Computed values

When Ir2PtNiAl2 (P4mm) (on the lattice of Co2PtNiAl2) is calculated with HSE, the DOS within ~0.2 eV of E_F is 0.371 states/eV per atom.

We ran TASK on AgCuZnPbSe4 (I-4) and found that its DOS within ~0.2 eV of E_F is 0.250 states/eV per atom.

We ran MS-B86bl on Mg2IrPtCu4 (I4/mmm, no. 139) and found that its DOS within ~0.2 eV of E_F is 0.348 states/eV per atom.

We ran LDA on CaLa2AlO (P4/mmm) and found that its DOS within ~0.2 eV of E_F is 0.519 states/eV per atom.

When ZrNiCuAl (F-43m) is calculated with TPSS, the DOS within ~0.2 eV of E_F is 0.438 states/eV per atom and the average electron speed at the Fermi level is 3.739 10⁵ m/s.

We ran HSE on SrCaPd2Ga2 (P-3m1) and found that its DOS within ~0.2 eV of E_F is 0.524 states/eV per atom.

When ZrPd2Cd (Fm-3m, no. 225) is calculated with sX-LDA, the DOS within ~0.2 eV of E_F is 0.646 states/eV per atom and the average electron speed at the Fermi level is 5.055 10⁵ m/s.

When CeFeGe3 (I4mm, no. 107) (at 7.5 GPa) is calculated with LDA (remark: doubtful: the average over energy may be far from the value at the Fermi level itself, and can even change the other way), the DOS within ~0.2 eV of E_F is 0.917 states/eV per atom.